DFT results

formula & system & theory & remark & effective correlation energy U for charge state 0 [eV] \\
\hline
amorphous Hf₁₆.₆₇Si₁₆.₆₇O₆₆.₆₇ (at.%) & H_O, mean of the individual site values & HSE06 & this method failed its lab check; a learned potential made the glass & -0.23 \\
amorphous Al₂₅Hf₁₂.₅O₆₂.₅ (at.%) & H_O, mean of the individual site values & HSE06 & this method failed its lab check; a learned potential made the glass; only 3 of 6 sites gave a value & -0.32 \\